First-principles data

- H-Ge(100) surface (2×1, 1 H on each dimer atom), etch step (*Ge)2(*GeH)Ge• + SF4(g) → (*Ge)2(*GeH)GeF + SF3(g) (the dangling bond taking F from SF4), 1.28 nm² supercell: transition-state theory on HSE06-D3(BJ)//r²SCAN+rVV10 (remark: this method missed its lab check on barriers; semilocal DFT tends to lower or remove radicals' barriers) log10 of the rate of crossing the barrier in s⁻¹ (from the gas at 1 Torr, per free site, 25 °C) -2.5, log10 of the rate of crossing the barrier in s⁻¹ (from the gas at 1 Torr, per free site, 250 °C) -0.6, log10 of the rate of crossing the barrier in s⁻¹ (from the gas at 1 Torr, per free site, 600 °C) 0.7, log10 of the rate constant of crossing the barrier in s⁻¹ (from the adsorbed state, 25 °C) 2.8, log10 of the rate constant of crossing the barrier in s⁻¹ (from the adsorbed state, 250 °C) 7.2, log10 of the rate constant of crossing the barrier in s⁻¹ (from the adsorbed state, 600 °C) 9.5
- HfO2, Hf knock-on, baddeleyite-type P2_1/c (a < b < c, β = 99°), 7-fold coordinated by O, 192 atoms, T = 0 K, PKA direction ~3° from a bond line, directed away from the bonded atom, 16° from the direction toward a bonded neighbour, 68° from c, passing 0.6 Å from the O atom 2.1 Å ahead, one run at E_PKA = 61.6 eV: r²SCAN molecular dynamics time of the highest potential energy 153.9 fs, distance of the struck atom from its site (at the highest potential energy) 4.20 Å, closest Hf-Hf approach in the cell 1.94 Å, closest Hf-O approach in the cell 1.54 Å, closest O-O approach in the cell 1.71 Å
- a-Al2O3 on a-InGaZn4O7, O atom (bonded to 3 Al at 1.77 to 1.79 Å; 1.7 Å from the defect's centre; 3.7 Å into the amorphous Al2O3 from the interface) at an O vacancy with added H (charge +3; 3.7 Å into the amorphous Al2O3 from the interface) in a stack: r²SCAN ΔSCF on HSE06 geometries (remark: atoms' shifts narrowly missed their lab check; one small model of the interface; includes a wider rearrangement of the stack; atoms move off their sites; the passivant doesn't stay bonded at the defect; a lower structure may be missing) core-level O 1s binding-energy shift (relative to the mean line inside the amorphous Al2O3 without the defect) 1.59 eV
- zinc-blende Ge0.5Si0.5 (space group No. 216), Ta_Ge center, modeled as ordered, net defect charge -1 e, N↑ − N↓ = 2: PBEsol (partly with r²SCAN force constants) + T-matrix (remark: not checked against measurements; leaves out scattering by the defect's spin or reorientation; from a small supercell, whose images affect the defect strongly; the real, disordered material conducts heat much less well) lowest resonant phonon-scattering frequency (sharp or broad, from the scattering phase shifts) 1.9 THz
- reaction NiCl2* + SiCl3* → NiCl* + SiCl4* on Ni/Si-terminated NiSi(010) (axes b < a < c): harmonic transition-state theory on r²SCAN+rVV10//rev-vdW-DF2 (remark: the same calculation in rev-vdW-DF2 missed its lab check on barriers) log10 of the forward rate constant in s⁻¹ (200 °C, per site at unit coverages) 4.1, log10 of the forward rate constant in s⁻¹ (300 °C, per site at unit coverages) 5.7, log10 of the forward rate constant in s⁻¹ (400 °C, per site at unit coverages) 6.9, log10 of the backward rate constant in s⁻¹ (300 °C, per site at unit coverages) 13.1
- (0001) surface of β-Si3N4 bearing 6.0 NH2 and 6.0 NH per square nanometer, band of the free N-H stretch of hydrogen-bonded NH2 bonded to Si (one mode per cell) at the reacting site after the step N-HfCl2(NH2)* + NH3 → N-HfCl(NH2)2* + HCl (earlier: HfCl4 binds at N-H and loses Cl as HCl, then NH3 replaces the grafted group's Cl with NH2, releasing HCl), 1.5 nm² supercell: r²SCAN+rVV10 (remark: such values missed their lab check in r2SCAN+rVV10; the product may have lower forms; rough for a hydrogen-bonded group) anharmonic wavenumber (Morse estimate) 3391 cm-1
- ZnSe (F-43m) with Na on 6.25% of the Zn sites (1.4×10²¹ cm⁻³), periodic array of neutral dopants, at the undoped r2SCAN lattice, no spin-orbit coupling: HSE06 on r²SCAN geometries (remark: this method missed its lab check) rise of the absorption edge (undoped host with as many holes in rigid bands) 0.441 eV, optical effective mass (undoped host with as many holes in rigid bands) 0.693 m_e, unscreened plasma energy (undoped host with as many holes in rigid bands) 1.65 eV
- Si, Te_Si–Sn_Si complex, +1 charge state, S = 1/2, near-C3v symmetry: DD-PBE0 on HSE06 geometries (remark: probably depends on the cell's size) net spin on all the Si atoms 0.94 electrons, net spin on all the Sn atoms 0.04 electrons, net spin on all the Te atoms 0.02 electrons